First-principles data

Task: estimate the MACE-MPA-0 (machine-learned potential) result for the (11-20) face of InCuPI [R3m, No. 160] (6.2 Å thin film).
Answer: γ_surf 0.31 J m-2

Task: estimate the PET-OMat-S (machine-learned potential) result for the (100) face of InBAlAs3 [Imm2, No. 44] (9.6 Å thin film).
Answer: γ_surf 0.47 J m-2

Q: What does GGA-PBEsol give for the (001) face of Al2Ga2GeO8 [C2/m, No. 12] (22.9 Å thin film)?
A: The γ_surf is 1.53 J m-2.

Task: estimate the GGA-PBEsol result for the (11-20) face of O3-MoLiO2 (8.3 Å thin film).
Answer: γ_surf 1.83 J m-2

Task: estimate the r²SCAN result for the (11-20) face of Zn5S2Te3 [R3m, No. 160] (4.1 Å thin film).
Answer: γ_surf 0.22 J m-2

Task: estimate the GGA-PBEsol result for the (100) face of GaIn4As5 [Imm2, No. 44] (4.3 Å thin film) (remark: doubtful: it includes the strain energy of another functional's geometry).
Answer: γ_surf 0.50 J m-2

Q: What does vdW-DF-cx give for the (111) face of vacancy-ordered double perovskite cesium hexabromostannate(IV) (18.7 Å thin film) (remark: doubtful: it includes the strain energy of another functional's geometry)?
A: The γ_surf is 0.20 J m-2.

Task: estimate the PET-OMAD-S (machine-learned potential) result for the (11-20) face of NbTiCN [R3m, No. 160] (7.7 Å thin film).
Answer: γ_surf 3.14 J m-2

Task: estimate the GGA-PBEsol result for the (110) surface of MoNiSi [F-43m] (5.9 Å film).
Answer: γ_surf 1.98 J m-2

Q: What does PET-OMat-S (machine-learned potential) give for the (010) face of NiCoRu [P21/m, No. 11] (5.1 Å thin film)?
A: The γ_surf is 2.50 J m-2.

Task: estimate the WC result for the (11-20) surface of CuPt-ordered Ga2PAs [R3m] (4.0 Å film).
Answer: γ_surf 0.61 J m-2

Task: estimate the MACE-MPA-0 (machine-learned potential) result for the (110) surface of orthorhombic tridymite (SiO2) [C2221] (4.4 Å film).
Answer: γ_surf 0.57 J m-2
As measured, SiO2 (amorphous) has a mean surface energy of 0.26 J/m² (siloxane (Si-O-Si) surface).

Task: estimate the PET-OMat-S (machine-learned potential) result for the (10-10) face of TaZr2C3 [P-3m1, No. 164] (5.6 Å thin film).
Answer: γ_surf 3.01 J m-2

Task: estimate the LDA+U result for the (100) surface of Sr2ZrTiO6 [I4/m] (8.4 Å film) (remark: doubtful: it includes the strain energy of another functional's geometry).
Answer: γ_surf 1.52 J m-2

Task: estimate the DFT-LDA result for the (10-10) surface of HgTe [P3221] (15.1 Å film) (remark: doubtful: it includes the strain energy of another functional's geometry).
Answer: γ_surf 0.56 J m-2

Task: estimate the GGA-PBE result for the (11-20) face of MoNbN2 [P-6m2, No. 187] (8.8 Å thin film) (remark: doubtful: it includes the strain energy of another functional's geometry).
Answer: γ_surf 1.66 J m-2